DFT results

| Crystal | Space group | Functional | Mean distance d_avg of the 4 nearest atoms from the Pb site [Å] |
|---|---|---|---|
| HgPbZnCdS4 | Cm | HSE | 2.812 |
| PbH4 | C2/c | rev-vdW-DF2 | 1.776 |
| ordered MgPbP1.5As0.5 | C2 | HSE | 2.627 |
| CuPbSiP3 | Cm | r²SCAN | 2.625 |